Computed values

| formula | system | theory | remark | result |
|---|---|---|---|---|
| I atom transfer from adsorbed SiI₄ to the Si-terminated TaSi₂(101̄2) surface, leaving SiI₃* | - | harmonic transition-state theory on r2SCAN+rVV10//rev-vdW-DF2 | the same calculation in rev-vdW-DF2 missed its lab check on barriers; the surface itself rearranges; it probably has a faster way to split | log₁₀(k_−1/s⁻¹), reverse step, per site with θ = 1 for each reacting adsorbate, T = 300 °C -3.4 |
| reaction NH₃* + F* → NH₂* + HF* on the Ir(211) surface | - | harmonic transition-state theory on r2SCAN+rVV10//rev-vdW-DF2 | the same calculation in rev-vdW-DF2 missed its lab check on barriers | log₁₀(k_−1/s⁻¹), reverse step, per site with θ = 1 for each reacting adsorbate, T = 300 °C 7.3 |
| decomposition of adsorbed SiI₃OC(CH₃)(CHC(CH₃)(O)) to adsorbed acetylacetonate and adsorbed SiI₃ on the silicon-terminated (011) surface of IrSi (indexed with b < a < c) | acac: acetylacetonate | harmonic transition-state theory on optB88-vdW//rev-vdW-DF2 | the same calculation in rev-vdW-DF2 missed its lab check on barriers; only an estimate, as no saddle converged; further bonds break past the saddle | log₁₀(k_−1/s⁻¹), reverse step, per site with θ = 1 for each reacting adsorbate, T = 300 °C -0.9; log10 of the reaction probability per gas-surface collision at 300 °C 0.0 |
| reaction Ti(N(CH3)2)2Cl* + Al(CH3)3Cl* → Ti(N(CH3)2)2(CH3)Cl* + Al(CH3)2Cl* on Al-terminated Al3Ti(110) | - | harmonic transition-state theory on r2SCAN+rVV10//rev-vdW-DF2 | the same calculation in rev-vdW-DF2 missed its lab check on barriers; an adsorbate has partly split; may include the slab's own magnetism | log₁₀(k_−1/s⁻¹), reverse step, per site with θ = 1 for each reacting adsorbate, T = 300 °C 1.1 |